Ba2MgAl7 in P-4m2, Pb substituting for Mg, 1 in 4; r²SCAN; unit-cell parameter a: 4.619 Å; unit cell dimension c: 11.49 Å; ⟨d⟩ from the doped site to its 4 NNs: 2.851 Å; change in cell volume per atom: 0.539 %
D022 Pd$_{3}$In, Lu$_\text{Pd}$ (site 1 of 2), 4.17% Lu; HSE; DOS within ~0.4 eV of E$_{F}$: 0.265 states/eV per atom
TaW$_{3}$Se$_{5}$Te$_{3}$ in P3m1, As$_\text{Se}$ (site 1 of 5), 1 in 15; r2SCAN+rVV10; unit-cell parameter a: 3.431 Å; unit cell dimension c: 26.73 Å; ⟨d⟩ from the doped site to its 3 NNs: 2.523 Å; change in cell volume per atom: -0.441 %
Au-Zn compound AuZn$_{5}$ in P$\bar{6}$2m, (10$\bar{1}$0) surface, 4.1 Å film; GGA-PBEsol; vacuum work function: 4.14 eV
lead selenide (PbSe$_{2}$) in I4/mcm, W$_\text{Pb}$, 1 in 8; GGA-PBEsol (remark: doubtful); substitution energy E$_{sub}$: 2.23 eV
molybdenum manganese gallium carbide (Mo$_{3}$MnGa$_{2}$C$_{2}$) in P3m1, (11$\bar{2}$0) surface, 6.0 Å film; GGA-PBEsol; vacuum work function: 4.13 eV
ZrTiFe2H2 in C2/m; r²SCAN (remark: doubtful: the cells may be in different spin or electronic states, so their differences needn't come from the stated change); bulk elastic modulus: 179 GPa
Pb2AsI in R3m, S substituting for As, 1 in 7; MGGAC; DOS within ~0.4 eV of E$_{F}$: 0.191 states/eV per atom
barium yttrium manganese sulfide (BaYMnS$_{4}$) in P2$_{1}$/m; r²SCAN; unit-cell parameter a: 6.624 Å; unit-cell edge length b: 6.291 Å; unit cell dimension c: 8.560 Å
Rh4SiP in R-3m, Cl substituting for P, 1 in 4; optB86b-vdW; DOS within ~0.4 eV of E$_{F}$: 0.517 states/eV per atom
zirconium cobalt nickel germanide (ZrCo$_{3}$Ni$_{3}$Ge$_{6}$) in P31m, neutral V$_\text{Ni}$, 39-atom cell, from the pure elements; MACE-MPA-0 (machine-learned potential); ΔE$_{f}$: 0.79 eV
cobalt copper fluoride (CoCuF$_{6}$) in C2/m; r2SCAN+rVV10; unit-cell parameter a: 4.771 Å; unit-cell edge length b: 8.213 Å; unit cell dimension c: 4.770 Å
strontium molybdenum fluoride (SrMoF$_{6}$) in C2; GGA-PBEsol; net magnetic moment μ: 0.25 μB/atom
Ta4Se3S5 in Cm; HSE06+D3(BJ); formation energy: -1.11 eV atom⁻¹
yttrium silicide (YSi$_{3}$) in I4/mmm, Yb$_\text{Y}$ (site 1 of 2), 1 in 8; r²SCAN; substitution energy E$_{sub}$: 0.00 eV
LiMgLa2Au4Zn4 in C2/m; GGA-PBEsol; formation energy: -0.55 eV atom⁻¹
Sc-Cu compound Sc$_{3}$Cu$_{2}$ in P4/mmm, (101) surface, 12.6 Å film; BEEF-vdW; DOS within ~0.2 eV of E$_{F}$: 1.159 states/eV per atom
Sc2HfB6 in P6/mmm, neutral Hf-on-Sc antisite, 27-atom cell; rMS-RPBEl; DOS within ~0.4 eV of E$_{F}$: 0.218 states/eV per atom
Rb$_{2}$PdF$_{2}$Cl$_{2}$ in Cmmm, S$_\text{Cl}$, 1 in 8; HSE; theoretical largest energy gap near the Fermi level: 1.802 eV; theoretical E$_{gap}$ (HOMO-LUMO): 1.802 eV; total magnetization of the cell: 1 μB; max. atomic spin moment m$_{s}$: 0.498 μB
Hf3Sn2S7Se3 in P3m1, Sb substituting for Se (site 3 of 3), 1 in 9; LDA; substitution energy E$_{sub}$: 1.43 eV
In$_{2}$Ga$_{2}$BAs$_{5}$ in Cm, N$_\text{As}$ (site 2 of 5), 1 in 15; HISS; theoretical largest energy gap near the Fermi level: 0.960 eV; theoretical E$_{gap}$ (HOMO-LUMO): 0.960 eV
lanthanum platinum nickel arsenide (La$_{2}$PtNi$_{3}$As$_{4}$) in C222; HISS; DOS within ~0.4 eV of E$_{F}$: 0.329 states/eV per atom
Pd-Pt-Al-In compound Pd$_{3}$Pt$_{3}$AlIn in C2/m; r2SCAN+D3(BJ); mean atomic volume: 15.1 Å^3/atom
ordered Mg$_{0.25}$Cd$_{0.5}$Hg$_{0.25}$S in I$\bar{4}$2m, Ag$_\text{Mg}$, 1 in 4; TM; theoretical largest energy gap near the Fermi level: 0.898 eV; theoretical E$_{gap}$ (HOMO-LUMO): 0.000 eV
ordered Y$_{2}$Fe$_{2}$In$_{0.5}$Ga$_{0.5}$ in C2/m; r2SCAN+rVV10; formation energy: -0.01 eV atom⁻¹
vanadium tin platinum selenide (VSnPtSe$_{6}$) in Cm; HSEsol; theoretical energy gap: 0.00 eV
β-Co, Si$_\text{Co}$, 1 in 27; r²SCAN; DOS within ~0.4 eV of E$_{F}$: 0.786 states/eV per atom; spin polarization near the Fermi level: -69.05 %; max. atomic spin moment m$_{s}$: 1.829 μB
barium iridium oxide (Ba$_{2}$IrO$_{4}$) in I4/mmm; r²SCAN; mean atomic volume: 15.4 Å^3/atom
Ni-Cu-Sn compound NiCu$_{2}$Sn$_{4}$ in R$\bar{3}$m; LDA (remark: doubtful: it includes the strain energy of another functional's geometry); formation energy: 0.00 eV atom⁻¹
hafnium niobium telluride (Hf$_{2}$NbTe$_{6}$) in C2/m; LDA (remark: doubtful: it includes the strain energy of another functional's geometry); formation energy: -0.63 eV atom⁻¹
PtNi2 in I41/amd, (001) surface, 16.5 Å film; GGA-PBEsol; net magnetic moment μ: 0.60 μB/atom
MnFe7B8 in Cm; r²SCAN (remark: doubtful: it includes the strain energy of another functional's geometry); ΔH$_{mix}$ relative to MnB (Pnma) and FeB (Pnma): -3.380 meV atom⁻¹